{"compound": "rhombohedral SrAu4P2", "space_group": "R-3m", "method": "hybrid DFT (HSE06)", "remark": "without LO-TO splitting", "highest-frequency Γ mode without LO–TO splitting [cm-1]": 240}
{"compound": "orthorhombic W3Mn", "space_group": "Cmmm", "method": "DFT-PBEsol", "remark": "without LO-TO splitting", "highest-frequency Γ mode without LO–TO splitting [cm-1]": 279}
{"compound": "tetragonal Rh2CdIn", "space_group": "P4/mmm", "method": "DFT (r2SCAN)", "remark": "without LO-TO splitting", "highest-frequency Γ mode without LO–TO splitting [cm-1]": 192}
{"compound": "trigonal Mo3SSe5", "space_group": "P3m1", "method": "r²SCAN+rVV10", "remark": "without LO-TO splitting", "highest-frequency Γ mode without LO–TO splitting [cm-1]": 378}